crystal	space group	case	theory	acceptor ionization energy (0/1-) [eV]	(1-/2-) charge transition level above the VBM [eV]	(2-/3-) charge transition level above the VBM [eV]
hafnia	Pca2_1	Sc–Si defect pair (Sc_Hf–Si_Hf)	PBE0	1.57	5.42	5.66